First-principles data

Calculations on IrNi2MgO6 in R3 with SCAN0 (remark: doubtful) yield a calculated largest eigenvalue gap in the neighborhood of the Fermi level of 1.351 eV, a calculated energy gap between occupied and unoccupied states of 1.351 eV and a maximum spin magnetic moment on a single atom of 1.680 μB.

Calculations on a sheet of Sn3S5Se in P31m (2-layer) with LDA (remark: doubtful) yield an E_vac − E_VBM of 6.49 eV.

Calculations on a (1 0 0)-oriented surface of Cu2PtFe in I-4m2 (film thickness 5.5 Å) with PBEsol yield a work function Φ of 4.96 eV.

Calculations on Au substituting for Ni (AuNi) (next to 4 Fe, 4 Ni and 4 Pt) in Ni5Pt2Fe2Mn in P4/mmm (doped with 10% gold) with PBEsol yield a unit cell dimension a of 2.616 Å, a unit cell dimension c of 17.80 Å, an average distance from the dopant site to its 12 nearest neighbors of 2.671 Å and a per-atom volume change ΔV/V0 of 2.755 %.